Simulation summary

α-PbO2-type GeO2 (space group No. 60) by r²SCAN+U => D_calc 6.35 g/cc [measured: GeO2 (phase not stated): density = 4.25 g/cm³]
Lu2Zr2O7 (space group Amm2), (011) surface by r2SCAN => surface energy γ 0.95 J m⁻²
Nb2VN3 (space group No. 187) by r2SCAN => enthalpy of formation -1.29 eV/atom
Te2Se (space group No. 186) by r²SCAN+rVV10 => magnetic moment 0.00 μB per atom
YCr (space group No. 57) by r2SCAN => V/N 23.5 Å³/atom
CoMnSc2O6 (space group P31m) by r²SCAN+U (remark: the magnetic order is undecided) => magnetic moment 0.20 μB per atom
Ca2VMoN4 (space group No. 194) by r2SCAN (remark: the magnetic order is undecided) => maximum atomic magnetic moment μ_max 0.88 μB, magnetisation μ0M 0.14 T, magnitude of the spin polarisation P at the Fermi energy 49 %, energy of the lowest non-ferromagnetic order relative to the ferromagnetic state 0.0 meV per magnetic atom
Lu2CuFeO5 (space group R3m) by r²SCANh => calculated band-gap energy 1.81 eV